Computed values

A neutral vacancy on the rhodium sublattice (VRh) in Ga3 Rh1 Sr1 (#107) (25-atom cell) was studied in DFT (r2SCAN), where its mean radial shift ⟨Δr⟩ of the defect's first neighbours (negative if inward) equals -0.033 Å and its largest atomic shift in the host crystal equals 0.355 Å.

Within DFT (r2SCAN), Co2 Ga1 Y2 (#65) is found to have a near-Fermi-level density of states (DOS, window half-width ≈ 0.2 eV) of 0.649 states/eV per atom, a spin polarization near the Fermi level of -18.93 % and a maximum site-projected spin moment of 1.438 μ_B.

Within DFT (r2SCAN), a neutral nitrogen-on-phosphorus antisite (NP) (next to 4 Ga) in Al2 Ga3 N2 P3 (#119) (50-atom cell, from the pure elements) is found to have a formation energy E_f of -0.07 eV.

Within DFT (r2SCAN), Ga7 Mg1 Sr2 (#115) is found to have a unit-cell edge length a of 4.401 Å and a unit cell dimension c of 11.05 Å.

Ruthenium replacing iridium (RuIr) in Ba1 In9 Ir2 (#191) (1 in 4) was studied in BLYP, where its near-Fermi-level density of states (DOS, window half-width ≈ 0.4 eV) equals 0.271 states/eV per atom.

Within rVV10, a two-dimensional (2D) nanosheet of tantalum(IV) telluride (TaTe2) (#187) (4 layers) (remark: doubtful: the cells may differ in a second way, such as a distortion that only some of them made, so their differences needn't come from the stated change) is found to have a workfunction of 5.10 eV.

The (110) facet of Mo4 Pt1 Ta5 (#123) (6.8 Å film) was studied in hybrid DFT (HSE06), where its computed electronic band gap equals 0.00 eV.

The (110) surface of Sr2PdAg (Fm-3m) (13.2 Å film) was studied in rev-vdW-DF2 (remark: doubtful: it includes the strain energy of another functional's geometry), where its surface energy γ equals 0.66 J m-2.

Cadmium replacing gold (CdAu) (4-fold site) in Au3 Ca2 Ga4 Pd1 (#21) (1 in 9) was studied in DFT (r2SCAN), where its unit-cell edge length a equals 6.031 Å, its b equals 6.134 Å, its unit cell dimension c equals 10.80 Å and its ΔV_atom/V_atom equals 0.792 %.

Within hybrid DFT (HSE06), the (101) facet of Hf4 In5 Mg1 (#123) (6.1 Å film) is found to have a workfunction of 3.67 eV.

Antimony replacing tin (SbSn) in Mo1 Nb1 Sn4 (#140) (1 in 16) was studied in DFT-PBEsol, where its near-Fermi-level density of states (DOS, window half-width ≈ 0.4 eV) equals 0.582 states/eV per atom.

Within rMS-RPBEl, a neutral vacancy on the boron sublattice (VB) in B2 C2 Mg1 (#58) (60-atom cell, from the pure elements) (remark: doubtful: it includes the strain energy of another functional's geometry) is found to have a formation energy E_f of 4.67 eV.

Within hybrid DFT (HSE06), the (001) facet of CaCl2-type platinic oxide (6.3 Å film) (remark: doubtful) is found to have a CBM depth below vacuum of 5.73 eV.

Iron replacing iridium (FeIr) in Ir2 O6 Sr1 (#162) (1 in 6) was studied in DFT-PBEsol, where its near-Fermi-level density of states (DOS, window half-width ≈ 0.4 eV) equals 0.633 states/eV per atom, its spin polarization near the Fermi level equals 3.84 % and its maximum site-projected spin moment equals 1.881 μ_B.

The (110) facet of In1 Nb8 (#139) (13.9 Å film) was studied in DFT (r2SCAN), where its surface energy γ equals 2.58 J m-2.

Within r2SCAN+SOC, the (100) facet of Sc1 W1 (#129) (11.2 Å film) is found to have a near-Fermi-level density of states (DOS, window half-width ≈ 0.2 eV) of 1.106 states/eV per atom.